TaNb3Se2 in C2/m by HSE06 hybrid DFT -> theoretical bandgap energy 0.00 eV
hexagonal Ni6BAs2 in P-62m by r2SCAN meta-GGA -> average imaginary part of the interband relative permittivity (800–2500 nm) 34
orthorhombic TiFeTe2 in Pmna by r2SCAN+rVV10 -> D(EF) 0.31 per eV per atom
tetragonal RhRu2Y3 in P4/mmm by r2SCAN meta-GGA -> electric field gradient Vzz at Ru 1.07 ×10²¹ V/m², (Vxx − Vyy)/Vzz at the Ru site 0.00, Ru quadrupolar coupling magnitude 11.9 MHz, highest pure quadrupole resonance frequency of ruthenium 3.56 MHz, electric field gradient Vzz at Rh -1.65 ×10²¹ V/m², (Vxx − Vyy)/Vzz at the Rh site 0.00
trigonal SnInSmBr6 in P312 by r2SCAN+rVV10 -> in-plane electron effective mass m*ab 2.5 mₑ, electron effective mass me* along the c direction 1.5 mₑ
tetragonal Pt3CeSi in P4mm by r2SCAN meta-GGA -> average QTAIM charge of Ce 1.72 e, average QTAIM charge of Pt -1.09 e, average QTAIM charge of Si 1.56 e
orthorhombic Sn5Rh3Dy2 in Cmc2_1 by r2SCAN meta-GGA -> electron occupation of the 5p subshell per tin atom 2.6, occupied Sn 5p band center relative to the Fermi level -3.17 eV
Y4SbTeSe2 in P2/m by r2SCAN+rVV10 -> worst-axis resistivity scaling figure of merit ρ0 × λ 28.5 ×10⁻¹⁶ Ω m²